Relaxed structures from a DFT study of an ordered monolayer of the carboxylic acid C12H24O2 (R-COOH → RCOO* + H*, R = undecyl, H* on a surface anion) on bare rutile SnO2(110)

They can include metastable forms, forms that only their symmetry keeps from distorting, and reference structures, such as a clean host or a free molecule. Many lattices were held, and may come from another functional. Learned potentials proposed many of the starting structures, and made any amorphous part.

A slab (12 C, 24 H, 34 O and 16 Sn atoms), relaxed in rev-vdW-DF2 with the first 24 atoms held:
86
Lattice="5.2423 3.6658 0 -3.8451 5.4987 0 0 0 48" pbc="T T F"
O 0.697 4.582 1
O 3.318 6.415 1
Sn -0.614 3.666 2.164
Sn 2.007 5.498 2.164
O 0.594 1.937 2.285
O 3.216 3.77 2.285
O -1.823 5.394 2.286
O 0.799 7.226 2.286
Sn 2.619 1.833 2.57
Sn 5.24 3.666 2.57
O 0.697 4.582 3.616
O 3.318 6.415 3.616
O 2.619 1.833 4.556
O 5.24 3.666 4.556
Sn 0.696 4.582 5.634
Sn 3.317 6.415 5.634
O 0.139 2.589 5.745
O 2.76 4.421 5.745
O -1.367 4.743 5.744
O 1.254 6.576 5.744
Sn 1.308 0.917 5.898
Sn 3.93 2.749 5.898
O 2.619 1.833 7.166
O 5.24 3.666 7.166
O -1.91 2.75 7.766
O 0.69 4.568 7.772
Sn -0.614 3.664 9.114
Sn 2.008 5.499 9.064
O 0.559 1.978 9.214
O 3.187 3.82 9.183
O -1.796 5.344 9.194
O 0.837 7.184 9.15
Sn -1.22 7.33 9.238
Sn 1.392 9.159 9.279
O 0.71 4.616 10.445
O 3.285 6.409 10.433
O -1.17 7.317 11.265
O 1.375 9.113 11.372
O 0.144 2.587 12.375
Sn -1.905 2.747 12.494
Sn 0.691 4.577 12.516
O -1.38 4.728 12.488
Sn 1.344 0.94 12.621
O 2.751 4.451 12.703
Sn 0.042 8.204 12.714
O 1.296 6.55 12.752
O 0.003 0.027 14.047
O 2.567 1.826 13.95
H -0.45 0.681 14.624
O -1.429 2.845 14.64
O 0.352 4.306 14.622
C -0.546 3.604 15.197
H 1.968 2.584 16.251
C -0.6 3.69 16.704
H -1.339 4.491 16.915
H 1.17 4.903 16.886
H -1.04 2.755 17.087
H 0.54 7.219 17.237
C 1.745 2.855 17.301
C 0.739 4.006 17.362
H 3.535 4.052 17.501
H 1.3 1.955 17.775
C 3.034 3.22 18.037
C 0.174 7.568 18.223
H 0.554 4.267 18.418
H -3.303 5.089 18.614
H 2.617 6.299 18.559
H -0.356 6.707 18.677
H 2.773 3.622 19.035
C 1.352 7.961 19.117
H -0.404 2.067 19.532
C 2.279 6.804 19.482
H -1.258 4.43 19.782
H 1.71 6.042 20.05
H 0.961 8.42 20.046
C -1.747 3.579 20.297
H 1.902 1.48 20.425
C -0.716 2.473 20.514
H 0.96 3.812 20.761
H 4.056 5.292 21.051
C 0.524 2.937 21.28
H -2.08 3.975 21.275
C 1.585 1.845 21.416
H 2.482 2.208 21.942
H 1.194 0.979 21.975
H 0.224 3.297 22.281

A slab (12 C, 24 H, 34 O and 16 Sn atoms), relaxed in rev-vdW-DF2 with the first 24 atoms held:
86
Lattice="5.2423 3.6658 0 -3.8451 5.4987 0 0 0 48" pbc="T T F"
O 0.697 4.582 1
O 3.318 6.415 1
Sn -0.614 3.666 2.164
Sn 2.007 5.498 2.164
O 0.594 1.937 2.285
O 3.216 3.77 2.285
O -1.823 5.394 2.286
O 0.799 7.226 2.286
Sn 2.619 1.833 2.57
Sn 5.24 3.666 2.57
O 0.697 4.582 3.616
O 3.318 6.415 3.616
O 2.619 1.833 4.556
O 5.24 3.666 4.556
Sn 0.696 4.582 5.634
Sn 3.317 6.415 5.634
O 0.139 2.589 5.745
O 2.76 4.421 5.745
O -1.367 4.743 5.744
O 1.254 6.576 5.744
Sn 1.308 0.917 5.898
Sn 3.93 2.749 5.898
O 2.619 1.833 7.166
O 5.24 3.666 7.166
O -1.91 2.749 7.772
O 0.691 4.565 7.766
Sn -0.613 3.665 9.114
Sn 2.004 5.498 9.064
O 0.826 7.177 9.146
O 0.569 1.986 9.217
O 3.179 3.816 9.189
O -1.784 5.353 9.191
Sn 1.395 9.159 9.239
Sn -1.219 7.333 9.279
O 0.708 4.616 10.433
O 3.276 6.419 10.444
O 1.394 9.1 11.266
O -1.166 7.325 11.372
O 0.14 2.582 12.362
Sn -1.917 2.75 12.513
Sn 0.692 4.561 12.495
O -1.348 4.747 12.504
Sn 1.275 0.891 12.623
O 2.736 4.437 12.691
Sn 0.141 8.271 12.715
O 1.265 6.524 12.764
O 0.02 0.049 13.952
O 2.589 1.844 14.049
H 2.129 2.503 14.614
O -1.54 2.949 14.618
O 0.444 4.117 14.643
C -0.554 3.516 15.197
H -3.075 4.588 16.236
C -0.525 3.435 16.706
H 0.204 2.636 16.949
H 2.925 5.918 16.867
H -0.085 4.375 17.079
H 3.586 3.633 17.22
C -1.876 3.141 17.348
C -2.869 4.303 17.285
H 0.566 6.791 17.435
H -2.422 5.191 17.777
C 1.071 7.602 17.998
C 3.942 3.261 18.2
H -1.705 2.874 18.405
H 1.502 4.542 18.543
H 2.165 2.081 18.566
H 4.479 4.108 18.672
H 1.316 7.176 18.99
C 2.756 2.866 19.082
C 1.835 4.023 19.46
H -0.723 5.102 19.514
H 0.122 2.736 19.746
H 3.138 2.39 20.006
H 2.409 4.774 20.038
C 0.614 3.58 20.268
H -3.028 5.695 20.416
C -0.411 4.691 20.493
H -2.095 3.359 20.738
H 0.065 5.533 21.034
H 0.944 3.175 21.244
C -1.652 4.229 21.26
C -2.705 5.327 21.404
H 1.643 8.635 21.939
H -2.304 6.191 21.961
H -1.351 3.862 22.258

A slab (12 C, 24 H, 34 O and 16 Sn atoms), relaxed in rev-vdW-DF2 with the first 24 atoms held:
86
Lattice="-6.4663 3.6658 0 -5.2423 -3.6658 0 0 0 48" pbc="T T F"
O -7.167 -0.917 1
O -4.546 0.916 1
Sn -5.856 0 2.164
Sn -3.235 1.833 2.164
O -4.648 -1.729 2.285
O -9.686 -0.105 2.286
O -2.027 0.104 2.285
O -7.065 1.728 2.286
Sn -2.623 -1.833 2.57
Sn -0.002 0 2.57
O -7.167 -0.917 3.616
O -4.546 0.916 3.616
O -2.624 -1.833 4.556
O -0.003 0 4.556
Sn -7.167 -0.917 5.634
Sn -4.546 0.916 5.634
O -5.103 -1.077 5.745
O -9.231 -0.756 5.744
O -2.482 0.756 5.745
O -6.61 1.077 5.744
Sn -3.934 -2.749 5.898
Sn -1.313 -0.916 5.898
O -2.623 -1.833 7.166
O -0.002 0 7.166
O -7.173 -0.919 7.769
O -4.553 0.938 7.768
Sn -8.481 -1.828 9.107
Sn -5.858 0.004 9.071
Sn -5.248 -3.659 9.237
O -4.674 -1.676 9.17
O -9.648 -0.143 9.199
O -2.069 0.153 9.171
O -7.042 1.683 9.206
Sn -2.628 -1.824 9.28
O -7.131 -0.925 10.439
O -4.56 0.897 10.44
O -5.27 -3.627 11.264
O -2.648 -1.787 11.369
O -9.23 -0.735 12.387
Sn -7.173 -0.935 12.502
O -2.498 0.757 12.522
Sn -4.554 0.956 12.51
Sn -3.979 -2.758 12.665
O -5.114 -1.021 12.739
Sn -1.271 -0.881 12.669
O -6.612 1.042 12.672
O -9.066 1.81 14.05
O -6.45 3.657 13.951
O -7.681 -0.97 14.632
H -8.576 1.146 14.585
O -4.211 1.217 14.639
C -8.587 -1.696 15.2
H -5.717 -2.003 16.195
C -8.61 -1.657 16.703
H -2.302 0.12 16.873
H -8.464 -0.614 17.025
H -4.359 1.664 17.034
C -6.081 -1.982 17.237
H -9.702 1.354 17.219
C -2.262 1.129 17.323
H -6.08 -0.92 17.552
H -6.337 3.498 17.799
C -5.14 -2.781 18.141
C -3.713 -2.24 18.217
H -7.418 1.007 18.291
H -2.526 1.003 18.389
H -3.741 -1.161 18.458
H -9.399 -0.397 19.085
H -5.562 -2.805 19.166
C -9.334 0.693 19.262
C -7.864 1.111 19.301
H -5.114 0.612 19.383
H -7.788 2.185 19.552
H -7.114 -0.779 20.037
C -7.047 0.294 20.302
H -9.781 0.855 20.262
C -5.576 0.699 20.387
H -2.81 0.119 20.484
H -5.502 1.769 20.664
H -4.87 -1.21 21.112
H -7.506 0.386 21.306
C -4.779 -0.142 21.386
C -3.303 0.246 21.462
H -3.184 1.302 21.757
H -2.755 -0.371 22.192
H -5.241 -0.045 22.386
